DFT results

## monoclinic ZrO2 in #14, (010) facet, film thickness 10.5 Å
DFT-PBE results
CBM depth below vacuum: 1.64 eV
experiment: ZrO2 (phase not stated): electron affinity 2.4 eV

## TaNbN in P3m1, Mo substituting for Ta, 1 in 9
DFT-PBEsol results
DOS near EF (about ±0.4 eV): 0.434 states/eV per atom

## Na2LiSbO4 in #187
MACE-MPA-0 (machine-learned potential) results
second-order elastic constant C44: 33.17 GPa
VRH Poisson's ratio: 0.385

## TiMo3N4 in P-6m2, neutral Ti vacancy, 32-atom cell
DFT-PBEsol results
DOS near EF (about ±0.4 eV): 0.412 states/eV per atom

## CdAl2O4 in #141, copper substitutional on cadmium (Cu_Cd), 1 in every 4 substituted
DFT-r2SCAN results
total magnetic moment per cell: 1 μ_B
largest local magnetic moment (spin contribution): 0.699 μ_B

## TiMoC in #156
PET-OMat-S (machine-learned potential) results
bulk modulus: 210 GPa

## InGaAsSb in #160, neutral gallium vacancy (V_Ga), simulation box of 28 atoms
DFT-PBE results
calculated energy of the lowest unoccupied state relative to the highest occupied state: 0.000 eV

## wurtzite MgO in P63mc, neutral O vacancy, 36-atom cell
DFT-r2SCAN results
average outward displacement of the defect's nearest neighbors: 0.004 Å
displacement d_max of the most displaced host atom: 0.040 Å

## Zr2Ti3N5 in #166, oxygen substitutional on nitrogen (O_N) (next to 6 Ti), with 5% oxygen
DFT-PBEsol results
a-axis lattice constant: 3.081 Å
cell parameter along the c axis: 37.66 Å
average nearest-neighbor distance at the 6-coordinate dopant site: 2.219 Å
change in average atomic volume: 0.208 %

## BaCdSbF in P4/nmm, (100) surface, 4.6 Å film
r2SCAN+D3(BJ) results
CBM depth below vacuum: 2.87 eV

## Ni3IrGe2Si2 in #107
DFT-PBE results
density: 8.993 g/cc
average nearest-neighbor distance ⟨dNN⟩: 2.429 Å
a-axis lattice constant: 4.632 Å
cell parameter along the c axis: 9.808 Å
average distance from Ni to its 10 nearest neighbors: 2.602 Å
average distance from Ir to its 10 nearest neighbors: 2.617 Å

## In3AlGaP5 in Cm, (010) surface, 8.1 Å film
AM05 results
remark: doubtful: it includes the strain energy of another functional's geometry
specific surface energy: 0.70 J/m2

## fluorite-type LuH2 in Fm-3m, (110) surface, 7.1 Å film
revPBE+D3(BJ) results
remark: doubtful: it includes the strain energy of another functional's geometry
specific surface energy: 1.73 J/m2

## TiRhCoAl in #99, neutral aluminum vacancy (V_Al), relative to the pure elements, supercell of 32 atoms
DFT-PBEsol results
defect formation energy: 2.37 eV

## PdAu in P4/nmm, (100) surface, 7.2 Å film
DFT-PBE results
work function Φ: 4.98 eV

## Hf2ZrS5Se in P3m1
PBE+D3(BJ) results
a-axis lattice constant: 3.630 Å
cell parameter along the c axis: 17.39 Å

## In3GaSe4 in P3m1, neutral Ga vacancy, 32-atom cell, from the pure elements
PBE+D3(BJ) results
remark: doubtful
defect formation energy: 2.14 eV

## tetragonal scheelite BiVO4, (001) facet, film thickness 5.8 Å
DFT-PBEsol results
average nearest-neighbor distance ⟨dNN⟩: 1.813 Å
vertical distance between the film's topmost and bottommost nuclei: 4.571 Å
minimum distance between any two atoms: 1.660 Å

## YBr in P-3m1, sheet, 2 layers
r2SCAN+D3(BJ) results
average nearest-neighbor distance ⟨dNN⟩: 2.910 Å
thickness between the outermost atoms: 16.76 Å
mean interlayer distance: 10.00 Å

## CsNbWO6 in #74, neutral oxygen vacancy (V_O) (next to 2 Nb), simulation box of 36 atoms
vdW-DF-cx results
remark: doubtful
total magnetic moment per cell: 1.985 μ_B

## Cu2ZnSnS4 in #82, with -0.8% equibiaxial strain applied parallel to (001)
DFT-HSE06 results
calculated energy of the lowest unoccupied state relative to the highest occupied state: 1.344 eV

## ZnSnO3 in #12, (001) facet, film thickness 18.0 Å
SevenNet-0 (machine-learned potential) results
specific surface energy: 0.56 J/m2

## InAl2GaAs3Sb in #8
DFT-PBEsol results
calculated minimum direct band gap: 0.518 eV

## Ag2CuSn in #31, (100) facet, film thickness 4.6 Å
DFT (LDA) results
remark: doubtful: it includes the strain energy of another functional's geometry
specific surface energy: 0.98 J/m2

## NbMo3C2N2 in #156, boron substitutional on carbon (B_C) (next to 6 Mo), 1 in every 8 substituted
DFT-r2SCAN results
DOS near EF (about ±0.4 eV): 0.294 states/eV per atom

## ZrTiS4 in P-3m1, neutral Zr vacancy, 24-atom cell
optB86b-vdW results
remark: doubtful: the moment doesn't fit the electron count, so bands are partly filled on this k-mesh
total magnetic moment per cell: 1.794 μ_B
largest local magnetic moment (spin contribution): 0.182 μ_B

## In4GaP5 in #44, (100) facet, film thickness 8.2 Å
DFT-PBE results
calculated VBM–CBM gap: 1.33 eV
experiment: bulk Ga0.2In0.8P (alloy, F-43m): band gap 1.54 eV (single crystal, 300 K, direct, absorption)

## CaBeTiPb2 in #129, (100) facet, film thickness 4.5 Å
DFT-r2SCAN results
magnetization M: 0.30 Bohr magnetons per atom

## Sc2Ge2Te5 in #164, sulfur substitutional on tellurium (S_Te) (next to 6 Ge), 1 in every 20 substituted
r2SCAN+rVV10 results
calculated widest DOS gap near the Fermi level EF: 0.844 eV
calculated energy of the lowest unoccupied state relative to the highest occupied state: 0.844 eV

## 4H-Ge, (0001) facet, d_slab = 6.6 Å, hydrogen termination
DFT-PBE results
ionization potential (IP): 4.65 eV

## Pd2InSb in #51, (100) facet, film thickness 5.3 Å
PET-OMat-S (machine-learned potential) results
specific surface energy: 0.45 J/m2

## L11 CoPt in #166, (11-20) facet, film thickness 5.3 Å
DFT (LDA) results
magnetization M: 1.13 Bohr magnetons per atom